First-principles data

With PBEsol, we obtain for tetragonal Sr2Cu (space group I4/mcm, #140) (remark: without LO-TO splitting) a maximum zone-center phonon frequency (no LO-TO splitting) of 128 1/cm.
With PET-OMat-S+D3(BJ) (machine-learned potential), we obtain for orthorhombic GaY4N5 (space group Imm2, #44) (remark: without LO-TO splitting) a maximum zone-center phonon frequency (no LO-TO splitting) of 583 1/cm.
Calculations on tetragonal La3Ni2Au (space group P4/mmm, #123) with r2SCAN (remark: without LO-TO splitting) yield a maximum zone-center phonon frequency (no LO-TO splitting) of 115 1/cm.
With r2SCAN, we obtain for monoclinic Zn2Ge2P3Sb (space group C2, #5) (remark: without LO-TO splitting) a maximum zone-center phonon frequency (no LO-TO splitting) of 371 1/cm.
Calculations on monoclinic Rb2TlInO4 (space group P2/m, #10) (+1% isotropic strain within the (010) plane) with r2SCAN (remark: without LO-TO splitting) yield a maximum zone-center phonon frequency (no LO-TO splitting) of 460 1/cm.
With r2SCAN, we obtain for tetragonal HfZr2Cu (space group P4/mmm, #123) (remark: without LO-TO splitting) a maximum zone-center phonon frequency (no LO-TO splitting) of 176 1/cm.
With PET-OMat-S (machine-learned potential), we obtain for Ru4CuAl5 (space group P4/mmm) (remark: without LO-TO splitting) a maximum zone-center phonon frequency (no LO-TO splitting) of 353 1/cm.
With PBEsol, we obtain for rhombohedral MgCd3S2Se2 (space group R3m, #160) (remark: without LO-TO splitting) a maximum zone-center phonon frequency (no LO-TO splitting) of 312 1/cm.
With PBEsol, we obtain for hexagonal RbScS2 (space group P6_3/mmc, #194) (remark: without LO-TO splitting) a maximum zone-center phonon frequency (no LO-TO splitting) of 362 1/cm.
With PET-MAD-S 1.6 (machine-learned potential), we obtain for NbRuCu (space group I4mm) (remark: without LO-TO splitting) a maximum zone-center phonon frequency (no LO-TO splitting) of 222 1/cm.
Calculations on trigonal Nb2PtS4Se2 (space group P3m1, #156) with rVV10 (remark: without LO-TO splitting) yield a maximum zone-center phonon frequency (no LO-TO splitting) of 358 1/cm.
With PET-MAD-S 1.6 (machine-learned potential), we obtain for monoclinic Nb5Pt (space group C2/m, #12) (remark: without LO-TO splitting) a maximum zone-center phonon frequency (no LO-TO splitting) of 229 1/cm.